DFT results

With r²SCAN, we obtain for H2La2Pb (I4/mmm, No. 139) a heat of formation of -0.81 eV/atom. Calculations on HfCoSn (P-62c) (no spin) with r²SCAN yield a heat of formation of -0.36 eV/atom. With PBEsol, we obtain for In2Y3Zn (P4/mmm, No. 123) a heat of formation of -0.51 eV/atom. With r²SCAN, we obtain for Fe3Ga2Si4 (Cmcm, No. 63) a heat of formation of -0.14 eV/atom. With HSE06, we obtain for monazite lanthanum chromate(V) a heat of formation of -2.58 eV/atom. With r²SCAN, we obtain for TaSiAs (P4/nmm) a heat of formation of -0.55 eV/atom. With r²SCAN, we obtain for CuFeLa2O6 (R-3, No. 148) a heat of formation of -2.55 eV/atom. With r²SCAN, we obtain for perovskite manganese metatitanate a heat of formation of -2.77 eV/atom. Experiment gives MnTiO3 (R-3) a formation enthalpy of -1355.6 kJ/mol (298 K). With r²SCAN, we obtain for LiAgF4 (C2/c) a heat of formation of -1.89 eV/atom. With HSE06, we obtain for Cu2WO5 (C2/m) a heat of formation of -1.39 eV/atom. Calculations on HfN6Zr5 (P63/mcm, No. 193) with r²SCAN yield a heat of formation of -1.96 eV/atom. Calculations on L21 AlCo2Nb with r2SCAN+rVV10 yield a heat of formation of -0.46 eV/atom.